Computed values

A Mo atom (bonded to 2 O and 2 Cl, and to Ni of the surface) of intact adsorbed MoO2Cl2 on bare NiAl(110) (coverage 1.08 per nm²) was studied in r2SCAN+rVV10, where its internuclear distance of the molybdenum-oxygen bond equals 1.81 Å, its internuclear distance of the molybdenum-chlorine bond equals 2.57 Å, its length of the Mo-Ni bond to the substrate equals 2.23 Å and its height z (z = 0 at the top heavy atom of the adsorbate-free surface) equals 1.9 Å.

A surface Mo atom (bonded to O and 10 Mo, and to C of the adsorbate; 1.0 Å below the adsorbate-free surface's top heavy atom) beside reacted InMe3 (split into CH3In (on Mo) and 2 × CH3 (on Mo)) on half-monolayer (2×1) phase of O in triply coordinated sites on Mo(110) (coverage 0.89 per nm²) was studied in r2SCAN+rVV10 (remark: other products may be lower), where its internuclear distance of the molybdenum-oxygen bond equals 2.07 Å, its smallest bonded Mo–Mo distance equals 2.56 Å, its largest bond length d(Mo–Mo) equals 3.24 Å and its substrate–adsorbate bond distance d(Mo–C) equals 2.26 Å.